Simulation summary

Bi3MoO7 in C2 by r2SCAN+U -> mean Bader basin volume (Bi) 18.5 Å³, mean Bader basin volume (Mo) 9.8 Å³, mean Bader basin volume (O) 14.0 Å³
SrPd3As2 in C2/m by r²SCAN -> mean Bader basin volume (Sr) 18.5 Å³, mean Bader basin volume (Pd) 18.2 Å³, mean Bader basin volume (As) 20.7 Å³